Computed values

According to PET-OMAD-S (machine-learned potential), a neutral Al vacancy in HfTiInAl (P4mm) (32-atom cell, from the pure elements) has a defect formation enthalpy ΔHf of 2.79 eV.